Calculated properties

We ran DFT-r2SCAN on ordered Cs0.5Rb0.25K0.25F [P2/m] and found that its mean F–neighbor distance (6 nearest neighbors) is 2.878 Å.